Compound, Space group, Method, Result
Ti3C2, P-3m1, r2SCAN, average DOS within approximately ±0.2 eV of the Fermi level 0.667 states/eV per atom; intraband plasma frequency ω_p (isotropic average) 3.155 eV; ω_p (basal plane) 3.489 eV; c-axis Drude plasma frequency 2.346 eV; directionally averaged resistivity–mean free path product 14.71 10⁻¹⁶ Ω m²; resistivity–mean free path product in the basal plane 11.84 10⁻¹⁶ Ω m²
trigonal HfCrC, P3m1, AM05, average DOS within approximately ±0.2 eV of the Fermi level 0.950 states/eV per atom; avg. Fermi velocity v_F 1.981 10⁵ m/s; spin polarisation near the Fermi level -19.74 %; maximum spin magnetic moment on a single atom 0.626 Bohr magnetons